- orthorhombic LaCoGe3 (Cmmm, orthorhombic): r2SCAN meta-GGA electrons per atom (filled shells, La 5d) 2.3, band centre from the Fermi level (filled shells, La 5d) -2.71 eV, electrons per atom (filled shells, La 4f) 0.2, band centre from the Fermi level (filled shells, La 4f) -1.77 eV, electrons per atom (filled shells, Co 3d) 8.0, band centre from the Fermi level (filled shells, Co 3d) -1.67 eV
- orthorhombic CrNiRhIr (Pmm2, orthorhombic): r2SCAN meta-GGA field gradient Vzz (Cr) -2.08 ×10²¹ V/m², field gradient's asymmetry (Cr) 0.26, quadrupole coupling size (Cr) 7.53 MHz, highest NQR line (Cr) 3.81 MHz, field gradient Vzz (Ni) 2.62 ×10²¹ V/m², field gradient's asymmetry (Ni) 0.19
- tetragonal Pt2VAl (P4/mmm, tetragonal): r2SCAN meta-GGA sizes of spin moments (with spin-orbit coupling, V) 1.84 μB
- monoclinic Ni2CoSe4 (Cm, monoclinic): r2SCAN meta-GGA volume 16.8 Å³ per atom